Computed values

1. TiMo in Cmmm, +1% biaxial strain in the (001) plane: PBE a 3.210 angstrom, lattice parameter b 4.714 angstrom, lattice parameter c 4.256 angstrom, crystal density 7.418 g/cc, average nearest-neighbour interatomic distance 2.665 angstrom, shortest Ti–X distance (X in the first shell) 2.665 angstrom
2. Y₂TaAsO₈ in Cm, no. 8, -2% (100) biaxial strain: PBE a 15.13 angstrom, lattice parameter b 3.730 angstrom, lattice parameter c 5.215 angstrom, crystal density 6.347 g/cc, average nearest-neighbour interatomic distance 1.947 angstrom, shortest O–X distance (X in the first shell) 1.739 angstrom